DFT results

Crystal, Case, Method, Remark, Lower-bound log10 uptake selectivity (rate on H-terminated Si over rate on SiO₂) at 250 °C, Lower-bound log10 uptake selectivity (rate on H-terminated Si over rate on SiO₂) at 400 °C, Lower-bound log10 uptake selectivity (rate on H-terminated Si over rate on SiO₂) at 550 °C, Upper-bound log10 relative uptake rate on H-passivated Si with respect to SiO₂ at 250 °C, Upper-bound log10 relative uptake rate on H-passivated Si with respect to SiO₂ at 400 °C, Upper-bound log10 relative uptake rate on H-passivated Si with respect to SiO₂ at 550 °C
"Si(100)-(2×1), with one H on each dimer atom versus amorphous SiO2 with 4.1 OH per nm²", "initial uptake of MoOF4 with no inhibitor, precursor at 10 Pa", transition-state theory on r2SCAN+rVV10 (no better than guessing on published processes), "this method missed its lab check on sticking probabilities; first steps on ideal surfaces, not a film's selectivity; one patch of a glass that a learned potential made; the limits are for a further step that takes 1 s or no time; the slab has a lower form; this approach missed its lab check on selectivity; uptake on H-terminated Si is rough", -12.0, -9.5, -9.0, -8.4, -6.8, -5.4